Computed values

When an unsupported 8-cation-layer (101) slab cleaved from ferroelectric o-ZrO2 (Pca21) (polar along c, each face carrying 1 NH in place of 1 O per 37 Å²) is calculated with r2SCAN+rVV10 (remark: not checked against measurements; includes the effect of the field from its faces' net charge; it may have no barrier to the lower form; only metastable), the magnitude of the excess shear stress per face along the 5.06 Å cell edge is 0.23 N/m.